First-principles data

Crystal & Space group & System & Theory & Remark & E_bind for (C_Si–S_O)²⁻ formed from C_Si²⁻ + S_O⁰ (energy cost of separating the pair) [eV] \\
\hline
alpha-quartz silicon(IV) oxide & #154 & nearest-neighbor C_Si–S_O pair & DFT (r2SCAN) & C_Si–S_O(-2) can rearrange into a lower defect; some electrons of C_Si–S_O(-2) may be the host's own; C_Si–S_O can rearrange into a lower defect; the host may rearrange around C_Si–S_O(-2); some electrons of C_Si(-2) may be the host's own; the host may rearrange around C_Si(-2) & 1.64 \\